We ran PBE0@PBE on AgAlSSe (No. 9) and found that its theoretical direct band gap is 3.241 eV. We ran GGA-PBE on RuIr2 (No. 164) and found that its cell volume per atom is 14 Å³/atom. We ran SevenNet-0 (machine-learned potential) on Ag substituting for Pd (site 1 of 2) in Pd3Li3Al2 (Pmm2) (1 in 12) and found that its ΔE_sub is 1.0 eV. When a neutral Sb antisite on the Al site (next to 3 As and 1 Sb) in In4Al2As3Sb3 (No. 1) (24-site supercell, all Δμ = 0 relative to the elemental phases) is calculated with PBEsol+D3(BJ) (remark: doubtful: it includes the strain energy of another functional's geometry), the ΔEf is 1.3 eV. When the (0 1 0) surface plane of WMo2AlN4 (No. 8) (film 7.7 angstroms in thickness) is calculated with GGA-PBE, the work function is 4.1 eV. We ran GGA-PBEsol on Rb4MoSe4 (No. 215) and found that its magnetic moment is 0.2 μB per atom. When FeAs4 (No. 15) is calculated with LDA+U, the effective mass of electrons is 0.47 mₑ. We ran MACE-MPA-0 (machine-learned potential) on RhCo (C2/m) and found that its bulk modulus B is 222 GPa. When nickel oxide (No. 166) is calculated with mBJ, the maximum site-projected spin moment is 1.716 Bohr magnetons. When it is measured, the ordered moment is 2 μB (rhombohedral, for Ni, neutron diffraction). When SrPbZrTiO6 (No. 25) is calculated with MACE-MPA-0 (machine-learned potential), the cell volume per atom is 14 Å³/atom. We ran GGA-PBEsol on F at the O position in PdCoOS (No. 160) (1 out of 7) and found that its a-axis length is 3.018 Å, its c is 19.20 Å, its average nearest-neighbor distance at the 4-coordinate dopant site is 2.108 Å and its volumetric strain based on volume per atom is 0.673 %. When a neutral S-on-Sn antisite in Cu2HgSnS4 (I-42m) (32-atom cell) is calculated with GGA-PBE, the theoretical energy gap between occupied and unoccupied states is 0.036 eV. When a neutral As self-interstitial in InGaAs2 (No. 6) (32-atom host supercell) is calculated with GGA-PBEsol, the largest host-atom relaxation distance is 1.419 Å. We ran GGA-PBEsol on the (001) surface of MgNb2O5 (Cmcm) (9.8 Å film) and found that its electron affinity (EA) is 4.2 eV. When the (0001) surface plane of yttrium oxide (No. 167) (film 5.1 angstroms in thickness) is calculated with optB86b-vdW, the electron affinity (EA) is 1.8 eV. As measured, Y2O3 (Ia-3) has an electron affinity of 1.84 eV. When LaCe2Ir9 (R3m) is calculated with PET-OMat-S (machine-learned potential), the transverse sound velocity vt of the polycrystalline aggregate is 1.898 km/s and the Debye characteristic temperature from elastic data is 241.5 K.